We ran SevenNet-l3i5 (machine-learned potential) on LiCuBr2 in P4/mmm, no. 123 (remark: without LO-TO splitting) and found that its highest-frequency Γ mode without LO–TO splitting is 193 1/cm. We ran GGA-PBEsol on CoPt2Ni in R3m, no. 160 and found that its net magnetization is 0.8 Bohr magnetons per atom. We ran GGA-PBE on SbNbP2Cl2 in P-6m2 and found that its DOS near EF (about ±0.2 eV) is 0.487 states/eV per atom. We ran GGA-PBEsol on FeCo3PdNi3 in P-4m2, no. 115 and found that its E_f is 0.0 eV/atom. When Ta2Mo2O11 in R-3m (at 8 GPa) is calculated with MACE-MPA-0+D3(BJ) (machine-learned potential) (remark: without LO-TO splitting), the highest-frequency Γ mode without LO–TO splitting is 1059 1/cm. We ran mBJ on LiBiO3 in R-3c, no. 167 (remark: doubtful) and found that its directional harmonic mean hole mass ⟨1/mh*⟩⁻¹ is 2.832 m₀. When Pt2Al3 in P-3m1, no. 164 (under an applied pressure of 12 GPa) is calculated with r²SCAN, the mean atomic volume is 15 Å3/atom. When TlI (Cmcm) is measured, the band gap is 2.8 eV. When CsCl-type TlI is calculated with HSE06@PBE, the computed E_gap is 2.4 eV.